Computed values

At the r2SCAN+rVV10 level, the band of the rock of CH3 bonded to N (the 3rd highest in wavenumber of 3 such; 2 modes per cell) at the reacting site before the step NMe2* + H* → HNMe2 (earlier: HNMe2 dissociates at a bond to H) on bare Ru(0001) surface (cell area 1.0 nm²) (remark: not checked against measurements) shows an infrared intensity (per cell, field normal to the surface) of 0.1 km/mol.

According to rev-vdW-DF2, the band of the Si-Si stretch of SiH3 bonded to Si (one mode per cell) at the reacting site after the step Si2H6(g) → Si2H5* + H* (at neighbouring atoms of two dimers in one row (bare Ge and bare Ge)) on clean Ge(001)-2×1 (2.6 nm² cell) (remark: not checked against measurements; the product may have lower forms) has an infrared intensity (per cell, field normal to the surface) of 1.0 km/mol.

According to GGA-PBEsol, the band of the O-H stretch of hydrogen-bonded OH bonded to two Al (2 modes per cell) at the reacting site before the step O-H* + Hf(MeCp)2Me(OMe) → O-Hf(MeCp)2(OMe)* + CH4 on hydroxylated α-Al2O3(0001), with 15.3 bridging OH per nm² (1.4 nm² cell) (remark: not checked against measurements; rough, from few k-points) has an infrared intensity (per cell, summed over both in-plane directions) of 1400 km/mol.

According to GGA-PBEsol, the band of the bend of SiH bonded to two Cl and O (mixed with the skeletal bend at SiH bonded to two Cl and O; the higher in wavenumber of 2 such; one mode per cell) at the reacting site after the step O-H* + SiHCl3 → O-SiHCl2* + HCl on amorphous SiO2 surface carrying 4.1 × 10¹⁴ OH/cm² (cell area 1.5 nm²) (remark: not checked against measurements; one small patch, and a learned potential made the glass; the product may have lower forms) has an infrared intensity (per cell, field normal to the surface) of 7.5 km/mol.

According to GGA-PBEsol, the band of the bend of H bonded to two Si (one mode per cell) at the reacting site after the step SiH2Cl* → SiH* + HCl(g) (at two bonded surface atoms (Ge-SiH2Cl and Ge-H)) on otherwise hydrogen-covered silicon (110) face (cell area 1.3 nm²) (remark: not checked against measurements; the product may have lower forms; rough, from few k-points) has an infrared intensity (per cell, summed over both in-plane directions) of 850 km/mol.

At the GGA-PBEsol level, the band of the Hf-O stretch of OH bonded to two Hf (mixed with the skeletal bend at Hf bonded to two Cl and four O; one mode per cell) at the reacting site after the step O-HfCl3* + H2O → O-HfCl2(OH)* + HCl (earlier: HfCl4 binds at O-H and loses Cl as HCl) on HfO2(-111) (monoclinic, hydroxylated, terminal OH 2.3/nm², bridging OH 2.3/nm²) (cell area 1.3 nm²) (remark: not checked against measurements; the product may have lower forms; less sure, as it couples to atoms that were held; rough, from few k-points) shows an infrared intensity (per cell, summed over both in-plane directions) of 120 km/mol.

According to GGA-PBEsol, the band of the Si-N stretch of NH2 bonded to Si (mixed with the motion of the slab's own bonds; wag of NH2 bonded to Si; 6 modes per cell) on amorphous Si3N4 surface carrying 4.3 × 10¹⁴ NH2/cm² and 4.3 × 10¹⁴ NH/cm² (cell area 1.2 nm²) (remark: not checked against measurements; one small patch, and a learned potential made the glass) has an infrared intensity (per cell, field normal to the surface) of 110 km/mol.

According to GGA-PBEsol, the band of the rock of SiH3 bonded to C (mixed with the motion of the slab's own bonds; the higher in wavenumber of 2 such; one mode per cell) at the reacting site after the step SiH4(g) → SiH3* + H* (at two bonded surface atoms (bare Si and bare C)) on (11-20)-oriented 4H-SiC with hydrogen surface termination outside the reaction site (cell area 1.1 nm²) (remark: not checked against measurements; the product may have lower forms; rough, from few k-points) has an infrared intensity (per cell, summed over both in-plane directions) of 43 km/mol.

According to GGA-PBEsol, the band of the C-C stretch of CH bonded to two C (mixed with the bend of CH bonded to two C; the 3rd highest in wavenumber of 3 such; one mode per cell) at the reacting site after the step aniline → NHPh* + H* (aniline dissociates at a bond to H) on bare Cu(111) surface (cell area 0.9 nm²) (remark: not checked against measurements; the product may have lower forms) has an infrared intensity (per cell, field normal to the surface) of 0.4 km/mol.

At the GGA-PBEsol level, the band of the antisymmetric deformation of NH3 bonded to Ga (mixed with the scissor of NH2 bonded to Ga; 6 modes per cell) on GaN(0001), with NH2 on three in four of the top Ga atoms and NH3 on the rest (1.0 nm² cell) (remark: not checked against measurements; the slab has an unscreened polarization field) shows an infrared intensity (per cell, field normal to the surface) of 2.8 km/mol.